We ran r²SCAN on AlGe (P-3m1) and found that its volume is 24 Å³ per atom.
When Mn2SiO4 (Pnma) is measured, the bulk modulus is 128 GPa (olivine, single crystal, 298 K, adiabatic). We ran r²SCAN on Mn2SiO4 (Pnma) and found that its incompressibility is 130 GPa.
We ran r²SCAN+U on CaCuF4 (I4/mcm) and found that its incompressibility is 88 GPa.
We ran r²SCAN+DMFT at 600 K with a fixed double counting, paramagnetic on NiTi7N8 (P21/m) (double counting: fixed, bands: r2scan, kelvin: 600) and found that its charge gap of the paramagnetic DMFT solution is 0.0 eV.
When Sc2GaTiO5 (Cm) is calculated with r²SCAN+U, the ρ_calc is 3.99 g cm⁻³, the energy relative to competing phases is 73 meV atom⁻¹ and the density of states at the Fermi level is 0.05 per eV per atom.
We ran r²SCAN on ScRuIr5SnB (Imm2) and found that its volume is 14 Å³ per atom.
When Fe2Ru3Ga (P-3m1) is calculated with r²SCAN, the volume is 13 Å³ per atom.
When Bi3Sb5Te3Se9 (P21/m) is calculated with r²SCAN+rVV10, the volume is 30 Å³ per atom.
We ran r²SCAN on Fe3CrO8 (Cmmm) and found that its ρ_calc is 5.01 g cm⁻³, its energy relative to competing phases is 78 meV atom⁻¹, its E_coh is 4.90 eV atom⁻¹ and its density of states at the Fermi level is 0.32 per eV per atom.
We ran r²SCAN on CoGa3 (P42/mnm) and found that its shear modulus of elasticity is 71 GPa and its Young's modulus E is 176 GPa.
When Cd6GaCr16GeAsS31 (Cm) is calculated with r²SCAN, the volume is 19 Å³ per atom.
We ran r²SCAN on ScGaAl2O6 (R3) and found that its formation energy is -3.1 eV atom⁻¹.
When BaCoTe3 (Pbcm) is calculated with r²SCAN, the ρ_calc is 5.40 g cm⁻³, the energy relative to competing phases is 202 meV atom⁻¹ and the E_coh is 3.46 eV atom⁻¹.
We ran r²SCAN on V2Mn3Ge (P-3m1) and found that its formation energy is -0.3 eV atom⁻¹.
When the (110) surface plane of CdSiN2 (Pna21) is calculated with r²SCAN, the surface energy γ is 1.8 J/m^2.
We ran r²SCAN+U on Ca2La2Cu3O8 (I4/mmm) and found that its computed min. direct gap is 1.40 eV.
We ran r²SCAN on ZnGeO2 (R3m) and found that its formation energy is -1.2 eV atom⁻¹.
When ZnAu3GaSe4 (Pm) is calculated with r²SCAN+rVV10, the volume is 22 Å³ per atom.
We ran r²SCAN+rVV10 on the (10-10) surface plane of MoAgAsS (P63mc) and found that its surface energy γ is 1.4 J/m^2.
When KFeSiO4 (P63) is calculated with r²SCAN+U, the computed band-gap energy is 3.4 eV.
When the (311) surface plane of ScAgSn (F-43m) is calculated with r²SCAN, the surface energy γ is 1.4 J/m^2.
We ran r²SCAN on CaFe8As24 (Pm-3) (remark: the magnetic order is undecided) and found that its maximum local moment m_max is 1.12 μ_B, its saturation magnetisation μ_0M_s is 0.00 T, its absolute spin polarisation at the Fermi level is 0.00 % and its FM stabilisation energy against the most favourable competing order is -4 meV per magnetic atom.
We ran r²SCAN+rVV10 on the (110) surface of CoO2H (Pbcn) (no spin) and found that its surface energy γ is 1.8 J/m^2.
We ran r²SCAN on Ru2O5 (Pbcm) and found that its shear modulus of elasticity is 99 GPa and its Young's modulus E is 250 GPa.
We ran r²SCAN+U on FePdF4 (P-3) (remark: the magnetic order is undecided) and found that its net magnetization is 0.3 μB per atom.
When Mn2TaGa (P4/mmm) is calculated with r²SCAN, the maximum local moment m_max is 2.80 μ_B, the saturation magnetisation μ_0M_s is 0.85 T, the absolute spin polarisation at the Fermi level is 42 % and the FM stabilisation energy against the most favourable competing order is 28 meV per magnetic atom.
When CuSnP (P-3m1) is calculated with r²SCAN+rVV10, the energy relative to competing phases is 54 meV atom⁻¹, the E_coh is 3.76 eV atom⁻¹ and the density of states at the Fermi level is 0.35 per eV per atom.
When ordered CaTe0.8Se0.2 (I4/m) is calculated with diffusion Monte Carlo on cohesion (with LDA's fixed nodes), the atomisation energy per atom calculated with diffusion QMC is 4.13 eV atom⁻¹.
We ran r²SCAN on Gd4O5 (C2/m) and found that its computed band-gap energy is 0.8 eV.
We ran r²SCAN+rVV10 on PdSiSe3 (Cmmm) and found that its volume is 23 Å³ per atom.
When Fe2TcO5 (P-3c1) (couplings: orders-hse06, transition: Néel, kelvin: 300) is calculated with UppASD on a fit to orders in HSE06, the frequency of the highest-energy spin-wave excitations at 300 K is 48.9 THz, the line width Δν of the topmost magnon mode at 300 K is 5.3 THz and the Néel temperature used in the spin-dynamics simulation is 937 K.
When CuMgAlTe3 (P21/c) is calculated with r²SCAN+rVV10, the computed band-gap energy is 1.5 eV.